Computed values

Within DD-PBE0 on HSE06 geometries, the Va_O–Nb_Zr complex in baddeleyite (ZrO2) (charge -1, spin 1, on the O site with 4 Zr at a mean 2.21 Å, about C1 symmetry, nucleus: Zr with 7 O at 2.05 to 2.29 Å, 3.43 Å from the atom with the most spin) (remark: not checked against measurements) is found to have a ⁹¹Zr nuclear quadrupole coupling constant (NQCC) of -20.0 MHz.
Within r²SCAN on HSE06 geometries, the W_Hf–La_Zr complex in ordered Hf0.5Zr0.5O2 (No. 7) (polar orthorhombic phase, Hf and Zr in alternate (001) planes, charge 0, spin 1/2, about C1 symmetry, nucleus: Zr with 7 O at 2.03 to 2.26 Å, 3.46 Å from the atom with the most spin) (remark: not checked against measurements) is found to have a ⁹¹Zr nuclear quadrupole coupling constant (NQCC) of 24.0 MHz.